Au (space group Fm-3m)
functional: HSE06
DOS near EF (about ±0.4 eV): 0.234 states/eV per atom

AgZn2MnS4 (space group I-42m), In substituting for Zn, 1 in 8
functional: vdW-DF-C09
DOS near EF (about ±0.4 eV): 0.279 states/eV per atom
near-EF spin polarization: 98.07 %
total spin magnetic moment of the cell: 17 Bohr magnetons
maximum local spin moment: 3.955 Bohr magnetons

Cu3Si (space group C2/m)
functional: PBEsol
DOS near EF (about ±0.4 eV): 0.306 states/eV per atom

Au8Sn (space group I4/mmm)
functional: r²SCAN
DOS near EF (about ±0.4 eV): 0.306 states/eV per atom

MnFe3B4 (space group Pmm2), neutral Mn antisite on the Fe site (Mn(Fe)) (site 2 of 3), 32-atom cell
functional: PBEsol
DOS near EF (about ±0.4 eV): 0.676 states/eV per atom
near-EF spin polarization: -32.40 %
total spin magnetic moment of the cell: 21.15 Bohr magnetons
maximum local spin moment: 1.572 Bohr magnetons

InSn3 (space group I4/mmm), Pb-on-In substitution (Pb(In)), 1 in 8
functional: HSE06
remark: doubtful
DOS near EF (about ±0.4 eV): 0.422 states/eV per atom

SrRh2SiGe (space group Cmme)
functional: PBEsol
DOS near EF (about ±0.4 eV): 0.509 states/eV per atom

Ti2Ni2Ga (space group P4/mbm), neutral Ni vacancy, 30-atom cell
functional: r²SCAN
DOS near EF (about ±0.4 eV): 0.648 states/eV per atom